DFT-HSE06 gives Ga on P's site in zinc-blende InP in F-43m (net spin 1 μB at charge -1 and 0 μB at charge -2) a transition level above valence band (-1/-2) of 1.09 eV and a transition level below conduction band (-1/-2) of 0.26 eV.